| Crystal | Symmetry | System | Theory | Remark | Mean electron mass [m_e] |
|---|---|---|---|---|---|
| double perovskite Cs2AgInF6 | Fm-3m | -3% [001] uniaxial strain | DFT-r2SCAN | - | 0.45 |
| Ba2ZrSnO6 | Fm-3m | at the lattice parameters of Ba2TiSnO6 | WC | - | 0.45 |
| InAlO3 | R32 | at the lattice parameters of InGaO3 | DFT-PBE | - | 0.22 |
| lead zirconate titanate 50/50 (Pb2ZrTiO6) | I4/m | -1.5% equibiaxial strain in (001) | DFT (LDA) | doubtful | 0.80 |
| MgGeO2 | P4mm | - | DFT-r2SCAN | - | 0.54 |
| Ga5AlP5As | Cm | +0.5% biaxial strain in the (001) plane | vdW-DF2 | doubtful | 0.27 |
| Sr3ZrTi2O9 | P-3m1 | +2.25% shear, axes [11-20] and [0001] | WC | - | 0.57 |
| ordered Ge0.2Si0.8 | R3m | biaxially strained by +1.5% in the (0001) plane, cell otherwise fixed | DFT-PBE | - | 0.27 |